Calculated properties

Crystal & System & Method & Remark & Defect level (+1/0) above EV of silicon [eV] & Defect level (0/-1) above EV of silicon [eV] \\
\hline
interstitial H near the interface of SiO2 on Si(001) under 1.5% biaxial tension & 8.2 Å into the Si from interface 1, bonded to 2 Si at charge +1, bonded to 1 Si at charge -1 & HISS & one site in one model; a metastable level in HSE06; the same calculation in HSE06 missed its lab check & 0.97 & 0.96 \\